Simulation summary

crystal	system	functional	remark	result
InGaZnO$_4$ in the amorphous state	O atom (neighbours Ga at 1.85 Å (which has 4 O), Zn at 2.10 Å (4 O), Zn at 2.14 Å (5 O), In at 2.22 Å (4 O); 2.32 Å from the defect) at an O vacancy (charge 0; the missing O was bonded to 2 In, 1 Ga and 1 Zn; nearest metals In at 2.0 Å, In at 2.1 Å, Ga at 2.4 Å, Zn at 2.4 Å and In at 3.2 Å), broadening = 1 eV, energy calibrated to expt. ZnO peak	r2SCAN with a full core hole	such values missed their lab check; a learned potential made the glass	O K-edge absorption onset at a cross section of 0.25 Mb 531.91 eV; O K-edge XAS centroid (528–548 eV) 538.33 eV; O K-edge NEXAFS peak position (1st of 4) 534.8 eV; position of the 2nd of 4 oxygen K-edge absorption peaks 538.7 eV; E$_{peak}$ (O K-edge absorption, peak 3 of 4) 542.8 eV; O K-edge XANES peak energy (peak 4 of 4) 545.7 eV
amorphous InGaZnO_x (In/Ga/Zn molar ratio 4/1/1)	O atom (neighbours Ga at 1.84 Å (which has 5 O), In at 2.06 Å (6 O), In at 2.17 Å (6 O)), defect-free, melt-quenched sample 2, broadened by 1 eV, energy scale aligned to the experimental peak of ZnO	r2SCAN with a full core hole	such values missed their lab check; a learned potential made the glass	O K-edge absorption onset at a cross section of 0.25 Mb 532.00 eV; O K-edge XAS centroid (528–548 eV) 538.47 eV; O K-edge NEXAFS peak position (1st of 3) 534.6 eV; position of the 2nd of 3 oxygen K-edge absorption peaks 536.9 eV; E$_{peak}$ (O K-edge absorption, peak 3 of 3) 547.2 eV
amorphous InGaZnO_x (In/Ga/Zn molar ratio 2/1/2)	O atom (neighbours In at 2.12 Å (which has 5 O), In at 2.16 Å (6 O), In at 2.21 Å (6 O), In at 2.25 Å (7 O)), defect-free, melt-quenched sample 1, broadened by 1 eV, energy scale aligned to the experimental peak of ZnO	LAK with a full core hole on r2SCAN geometries	such values missed their lab check; a learned potential made the glass	O K-edge absorption onset at a cross section of 0.25 Mb 531.75 eV; O K-edge XAS centroid (528–548 eV) 538.56 eV; O K-edge NEXAFS peak position (1st of 3) 533.6 eV; position of the 2nd of 3 oxygen K-edge absorption peaks 539.3 eV; E$_{peak}$ (O K-edge absorption, peak 3 of 3) 547.1 eV
amorphous InGaZnO_x (In/Ga/Zn molar ratio 5/1/3)	O atom (neighbours Ga at 1.85 Å (which has 4 O), In at 2.06 Å (4 O), In at 2.14 Å (5 O); 2.52 Å from the defect) at an O vacancy (charge 0; the missing O was bonded to 4 In; nearest metals In at 1.8 Å, In at 2.2 Å, In at 2.3 Å, In at 2.5 Å and In at 3.7 Å), broadening = 1 eV, energy calibrated to expt. ZnO peak	r2SCAN with a full core hole	such values missed their lab check; a learned potential made the glass	O K-edge absorption onset at a cross section of 0.25 Mb 531.35 eV; O K-edge XAS centroid (528–548 eV) 538.43 eV; O K-edge NEXAFS peak position (1st of 3) 534.0 eV; position of the 2nd of 3 oxygen K-edge absorption peaks 538.2 eV; E$_{peak}$ (O K-edge absorption, peak 3 of 3) 544.4 eV